Simulation summary

ZrAu₆Ag in #12, neutral antisite Zr on the Ag sublattice (ZrAg), 32-atom supercell, referenced to the pure elements
functional: GGA-PBEsol
formation energy: -1.4 eV

Ag₂HgGeSe₄(100) surface in #121, 8.8 Å thick
functional: GGA-PBEsol
electron affinity: 5.1 eV

CuSn₂As₃ in #9, substitutional S impurity at the As site (SAs) (site 2 of 3), 1 in every 18 substituted
functional: r2SCAN+D3(BJ)+SOC
remark: doubtful: it includes the strain energy of another functional's geometry
substitution energy: 0.2 eV

delta-Al₃Ni₂ in #164
functional: GGA-PBEsol
density of states within about 0.4 eV of the Fermi level: 0.284 states/eV per atom

Ru₃Co₂Rh₃ in #25
functional: r²SCAN
volume: 13 Å³/atom

Na₂MnGeO₄ in #7
functional: DD-r2SCANH
theoretical widest gap near the Fermi level: 4.519 eV
theoretical gap between filled and empty levels: 4.519 eV
largest spin moment on one atom: 4.298 μB

Mg2Zn3S5 in I-4m2, (100) surface, 3.9 Å film
functional: HISS
electron affinity: 2.9 eV

Ag₃PTe₂S₂ in #7
functional: PBEsol+D3
mean electron effective mass: 0.18 m_e